Computed values

| crystal | space group | system | method | remark | conduction-band effective mass [m₀] | experiment |
|---|---|---|---|---|---|---|
| ordered In₀.₂₅Ga₀.₂₅Al₀.₅N | C2/m, monoclinic | - | DFT-PBEsol | - | 0.34 | - |
| Na2BaSrB2O6 | Cm | - | DFT (r2SCAN) | - | 0.55 | - |
| InGaS₃ | Cmc2₁, orthorhombic | -2.4% equibiaxial strain in (010) | r²SCAN+rVV10 | - | 0.26 | - |
| bismuth niobate | Cmc2₁, orthorhombic | under uniaxial strain of -1% in the [010] direction | LAK | doubtful: the result may have an error that comes from the set-up or the analysis | 0.90 | - |
| BaNa₂GeSSe₃ | P1, triclinic | - | DFT (r2SCAN) | - | 0.48 | - |
| Ba8Sn3GeP8 | P1 | -0.8% biaxial strain in the (001) plane | DFT (r2SCAN) | - | 0.57 | - |
| ordered Cs₀.₅K₀.₂₅Rb₀.₂₅Mg₀.₅Cd₀.₅Sb | Fmm2, orthorhombic | under uniaxial strain of -1.2% in the [100] direction | hybrid DFT (HSE06) | - | 0.17 | - |
| Pb₄MgS₃Se₂ | I4mm, tetragonal | applied [100]–[001] shear of +3% | r²SCAN+rVV10 | doubtful: the cells may differ in a second way, such as a distortion that only some of them made, so their differences needn't come from the stated change | 0.35 | - |
| C₁₆H₁₁IO | P1, triclinic | 2 GPa | DFT (LDA) | - | 2.27 | - |
| Ga₂Se₂Te | I4₁md, tetragonal | +0.75% equibiaxial strain in (001) | hybrid DFT (HSE06) | doubtful | 0.19 | - |
| RbLiGeF6 | P312 | - | DFT-PBEsol | - | 0.71 | - |
| Pb₄Sb₆S₁₃ | P1, triclinic | 0.5 GPa | SG4 | - | 0.34 | - |
| Ca₅MgTe₅S | Cm, monoclinic | -0.75% equibiaxial strain in (100) | DFT (r2SCAN) | doubtful | 0.38 | - |
| Cd3SbCl3 | Pm | - | DFT (r2SCAN) | - | 0.23 | - |
| C10H4N4S4 | P21/c | - | DFT (r2SCAN) | - | 3.11 | - |
| YLuO₃ | R3̄c, rhombohedral | - | DFT (r2SCAN) | - | 0.49 | - |
| C6Cl6 | P21/c | +1% biaxial strain in the (100) plane, other dimensions held | DFT (LDA) | doubtful | 4.85 | - |
| silica | P6₃22, hexagonal | - | DFT (r2SCAN) | - | 0.57 | SiO2 (amorphous): electron mass 0.5 m_e (film, tunnelling effective mass, thermally grown thin oxide, Fowler-Nordheim tunnelling) |
| LiBrF6 | R-3m | - | DFT (r2SCAN) | - | 2.57 | - |
| ordered Sr₀.₇₅Ca₀.₂₅O₃ | C2, monoclinic | applied [010]–[001] shear of +5.4% | hybrid DFT (HSE06) | - | 1.25 | - |
| CsGaCdCl6 | P312 | - | LMBJ | doubtful | 2.63 | - |
| ordered Zr₂FePtSb₀.₅As₁.₅ | C2, monoclinic | -4.5% equibiaxial strain in (100) | DFT-PBEsol | doubtful | 0.61 | - |
| gallium monoxide | P4₁2₁2, tetragonal | - | GLLB-SC | - | 0.79 | - |
| ordered BCl₀.₅Br₂.₅ | Pm, monoclinic | - | r²SCAN+D3(BJ) | - | 2.04 | - |
| ordered Ga₀.₂Al₀.₈P₀.₂As₀.₈ | Imm2, orthorhombic | - | DFT-PBEsol | doubtful | 0.35 | - |
| CuAgSbO₃ | Pc, monoclinic | 5 GPa | r²SCAN+D3(BJ) | - | 1.78 | - |
| MgCd₂Zn₃S₆ | P3m1, trigonal | +1% equibiaxial strain in (112̄0) | DFT-PBEsol | - | 0.16 | - |
| C₄H₃F₂N | Pbca, orthorhombic | 2 GPa | DFT (LDA) | - | 0.58 | - |
| C₆H₁₁AuCl₂S₃ | P2₁2₁2₁, orthorhombic | - | r²SCAN+D3(BJ)-ATM | - | 2.34 | - |
| digallium pentatelluride | I4/m, tetragonal | +3% [100] uniaxial strain, lateral dimensions fixed | mBJ | - | 0.25 | - |
| TeSe₃O | P1, triclinic | - | DFT-PBEsol | - | 0.78 | - |
| Ba₅Sb₂OTe | P4/mmm, tetragonal | at the lattice parameters of Ba₅Sb₂OSe | DFT-PBEsol | - | 0.16 | - |